Calculated properties

crystal  case  method  remark  nuclear quadrupole coupling constant C_Q of ⁷¹Ga [MHz]
amorphous InGaZnO4 of low density (5.53 g/cm³)  Ga atom (bonded to 5 O at 1.82 to 2.13 Å), defect-free, quenched sample 6  LAK on r2SCAN geometries  such values missed their lab check; a learned potential made the glass; the sign means little, as η is near 1  -21.2